DFT results

Tin atoms randomly occupying aluminum lattice sites in ruthenium monoaluminide (RuAl) (Pm-3m) (11.8 defects per 100 lattice sites, i.e. 24% of the Al sublattice) was studied in PBEsol, where its shortest Sn–Sn distance equals 3.01 Å, its closest Sn···Al contact equals 2.96 Å, its closest Sn···Ru contact equals 2.59 Å, its shortest Al–Al distance equals 2.92 Å, its closest Al···Ru contact equals 2.54 Å and its shortest Ru–Ru distance equals 2.91 Å.
Within PBEsol, tin atoms randomly occupying molybdenum lattice sites in molybdenum (Mo) (Im-3m) (12.0 for every 100 atomic sites of the perfect crystal) is found to have a shortest Sn–Sn distance of 2.83 Å, a closest Sn···Mo contact of 2.68 Å and a shortest Mo–Mo distance of 2.54 Å.